DFT results

Within r²SCAN+D3(BJ), Mg₄ZnHgAs₄ in P3m1, no. 156 ((1,1) superlattice) is found to have a strong optical absorption onset E_onset at 10 μm⁻¹ of 1.779 eV, a reflectivity at 589 nm of 41.51 %, a real refractive index (589 nm) of 4.331, an extinction coefficient κ (λ = 589 nm) of 1.094, a real refractive index (193 nm) of 1.176 and an extinction coefficient κ (λ = 193 nm) of 2.583.